{"formula": "single Cu adatom at an Al-substituted B-type step of Cu(111), with every second edge atom replaced by Al", "xc": "PBEsol", "remark": "the same calculation in r2SCAN+rVV10 missed its lab check on barriers; the added element's arrangement is assumed", "hopping activation energy on the upper side of the step, on the terrace [eV]": 0.067, "migration barrier along the step bottom, by hopping [eV]": 0.388, "barrier for adatom descent by rolling over the step edge, from the upper-edge site [eV]": 0.478, "Ehrlich–Schwoebel barrier for hopping (step-descent saddle energy minus terrace saddle energy) [eV]": 0.383, "energy barrier for an adatom at the upper step edge to descend by exchange with a step-edge atom [eV]": 0.100, "ΔEES for the exchange mechanism, ETS(descent) − ETS(terrace) [eV]": 0.005}
{"formula": "single Ir adatom at an Al-substituted B-type step of Ir(111), with every second edge atom replaced by Al", "xc": "PBEsol", "remark": "the same calculation in r2SCAN+rVV10 missed its lab check on barriers; the adatom is metastable, as it's lower once it enters or rearranges the surface; the added element's arrangement is assumed", "hopping activation energy on the upper side of the step, on the terrace [eV]": 0.332, "migration barrier along the step bottom, by hopping [eV]": 0.850, "barrier for adatom descent by rolling over the step edge, from the upper-edge site [eV]": 0.853, "Ehrlich–Schwoebel barrier for hopping (step-descent saddle energy minus terrace saddle energy) [eV]": 0.069, "energy barrier for an adatom at the upper step edge to descend by exchange with a step-edge atom [eV]": 0.039, "ΔEES for the exchange mechanism, ETS(descent) − ETS(terrace) [eV]": -0.745}
{"formula": "lone rhodium adatom at an A step on Rh(111) whose edge has bismuth in every second site", "xc": "r2SCAN+rVV10", "remark": "this method missed its lab check on barriers; the adatom is metastable, as it's lower once it enters or rearranges the surface; the slab's magnetism may be an artefact; the added element's arrangement is assumed", "hopping activation energy on the upper side of the step, on the terrace [eV]": 0.120, "migration barrier along the step bottom, by hopping [eV]": 0.622, "barrier for adatom descent by rolling over the step edge, from the upper-edge site [eV]": 1.359, "Ehrlich–Schwoebel barrier for hopping (step-descent saddle energy minus terrace saddle energy) [eV]": 1.239, "energy barrier for an adatom at the upper step edge to descend by exchange with a step-edge atom [eV]": 0.458, "ΔEES for the exchange mechanism, ETS(descent) − ETS(terrace) [eV]": 0.338}
{"formula": "a single Ru adatom at a B step (with a triangular microfacet), with Si in every third site of its edge, of Ru(0001)", "xc": "r2SCAN+rVV10", "remark": "this method missed its lab check on barriers; functionals disagree on its spin; the slab's magnetism may be an artefact; the added element's arrangement is assumed", "hopping activation energy on the upper side of the step, on the terrace [eV]": 0.641, "migration barrier along the step bottom, by hopping [eV]": 0.705, "barrier for adatom descent by rolling over the step edge, from the upper-edge site [eV]": 0.773, "Ehrlich–Schwoebel barrier for hopping (step-descent saddle energy minus terrace saddle energy) [eV]": 0.300, "energy barrier for an adatom at the upper step edge to descend by exchange with a step-edge atom [eV]": 0.219, "ΔEES for the exchange mechanism, ETS(descent) − ETS(terrace) [eV]": -0.255}